orthorhombic K$_{4}$HfCO$_{6}$ (Imm2) by r2SCAN → electron band mass 0.57 m₀
hexagonal V$_{2}$WMoS$_{8}$ (P$\bar{6}$m2), +1.5% biaxial strain parallel to (0001) by rev-vdW-DF2 → unit-cell parameter a 3.212 angstrom, c 24.02 angstrom, ρ$_{calc}$ 4.936 g/cc, average nearest-neighbor distance 2.393 angstrom, shortest V–neighbor distance in the first coordination shell 2.365 angstrom, maximum first-shell bond length around vanadium 2.366 angstrom
tetragonal PtCuAl$_{2}$ (P4/mmm) by PBEsol → volume 14 Å³ per atom
monoclinic CoCuTe$_{4}$ (P2$_{1}$/c), +3% biaxial strain parallel to (001) by LDA → volume 22 Å³ per atom
tetragonal CoP$_{2}$O$_{4}$ (P4$_{2}$/mbc) by PBE+U → unit-cell parameter a 8.338 angstrom, c 5.487 angstrom
L12 NbRu$_{3}$ (Pm$\bar{3}$m) by PBE → volume 15 Å³ per atom
BaSrNi3F10 (C2/m) by r2SCAN → maximum atom-resolved spin moment 1.760 μ_B
InOF (Fddd), +1.5% biaxial strain in the (010) plane, other dimensions held by HSE06@PBE → calculated min. direct gap 2.615 eV